Calculated properties

Zn3STe2 [C222]
functional: GGA-PBE
CBM effective mass: 0.10 m₀

Y2Sc2AlInN6 [P2/m], -3% biaxial strain in the (001) plane
functional: r²SCAN
average volume per atom: 11.8 A^3/atom

TiPtNi2Si4 [Pm], +1.5% uniaxial strain along [001], other dimensions held
functional: PET-OMat-S (machine-learned potential)
remark: doubtful: it relaxed to a cell whose proportions differ from the given one's by over 8%
total energy per atom referenced to zero strain: 2.127 meV/atom
uniaxial stress σ (positive in tension): 3.285 GPa

PdAu intermetallic [R-3m], (0001) in-plane biaxial strain of +0.5%
functional: SCAN
DOS near E_F (about ±0.2 eV): 0.609 states/eV per atom
avg. Fermi velocity v_F: 5.308 10⁵ m/s